Calculated properties

Crystal & System & Theory & Remark & E_f per adsorbate at 2.5 nm⁻² (average, referenced to PH₃(g) and H₂(g)) [eV] & E_f per adsorbate at 12.7 nm⁻² (average, referenced to PH₃(g) and H₂(g)) [eV] \\
\hline
adlayer of atomic P on Si-terminated IrSi(011) (axes b < a < c) & 1.57 nm² cell & rev-vdW-DF2 & not checked against measurements; lies above a mixture of thinner and denser layers in rev-vdW-DF2 & -0.84 & -0.70 \\